r2SCAN meta-GGA gives brannerite-type magnesium metavanadate (face: (1 0 -1)) a contribution of {10−1} faces to the surface area of the equilibrium morphology of 22 %.